crystal & case & method & remark & vacuum-level shift upon adsorption (vs. the adsorbate-free surface) [eV] \\
\hline
clean anatase TiO$_{2}$(101) surface & intact adsorbed SiF4, coverage 0.86 × 10¹⁴ cm⁻² & r²SCAN on r²SCAN+rVV10 geometries & at best metastable, as a reacted form is lower & 0.73 \\
clean (001)-oriented monoclinic HfO$_{2}$ surface & intact adsorbed SiMe3(NMe2), coverage 0.95 × 10¹⁴ cm⁻² & r²SCAN on r²SCAN+rVV10 geometries & the surface is metastable, as it has a lower form; a bond of the surface opens & -1.16 \\
GaN(0001) with 75% OH and 25% H$_{2}$O on the top-layer Ga sites & reacted aniline (turned into C6H8N (with H from the slab, with no bond to the surface)), coverage 0.95 × 10¹⁴ cm⁻² & r²SCAN on r²SCAN+rVV10 geometries & the slab has an unscreened polarization field; the surface is metastable, as it has a lower form; other products may be lower & -0.74 \\
hydroxylated monoclinic ZrO2(-111), with 4.5 bridging OH per nm² & reacted CF2 (split into CHFO (with OH from the slab, on Zr) and F (on Zr)), coverage 0.75 per nm² & r²SCAN on r²SCAN+rVV10 geometries & other products may be lower & -0.39 \\
bare GaAs(110) & intact adsorbed Ti(NMe2)4, coverage 0.74 per nm² & r²SCAN on r²SCAN+rVV10 geometries & - & -1.48 \\